First-principles data

N vacancy with added 2 H near the interface of Si3N4 on Si(001), d_int = 0.1 Å (in Si, from interface #1) by TASK (remark: one site in one model; the same calculation in HSE06 missed its lab check) → thermodynamic charge-state transition energy (+1/0) from the top of the silicon valence band 0.24 eV
an O vacancy with added H near the interface of Al2O3 on Si(001), 0.2 Å into the amorphous Al2O3 from interface 1, the upper (001) face of Si against Al2O3 by HISS (remark: one site in one model; a metastable level in HSE06; its depth differs with its charge; the same calculation in HSE06 missed its lab check) → thermodynamic charge-state transition energy (0/-1) from the top of the silicon valence band 1.03 eV
a regular Si-Si bond with added 2 H near the interface of SiO2 on Si(001), 0.2 Å into the amorphous SiO2 from interface 2 by HSE06 (remark: one site in one model; one charge is only metastable; the passivant doesn't stay bonded at the defect; the defect moves or rebonds away from this site; this method missed its lab check) → thermodynamic charge-state transition energy (+1/0) from the top of the silicon valence band -1.10 eV
interstitial H near the interface of Hf0.5Zr0.5O2/SiO2 on Si(001), 0.3 Å into the amorphous SiO2 from interface 4, the lower (001) face of Si against SiO2, bonded to 1 O at charge +1, bonded to 1 Si at charge -1 by HSE06 (remark: one site in one model; one charge is only metastable; its depth differs with its charge; this method missed its lab check) → thermodynamic charge-state transition energy (0/-1) from the top of the silicon valence band -0.27 eV, (0/-1) charge transition level below the CBM of Si 1.40 eV, 0/-1 trap level above the valence band edge of amorphous Hf0.5Zr0.5O2 3.02 eV, thermodynamic transition level (0/-1), energy below the conduction band minimum of amorphous Hf0.5Zr0.5O2 2.29 eV, 0/-1 trap level above the valence band edge of amorphous SiO2 3.51 eV, thermodynamic transition level (0/-1), energy below the conduction band minimum of amorphous SiO2 3.96 eV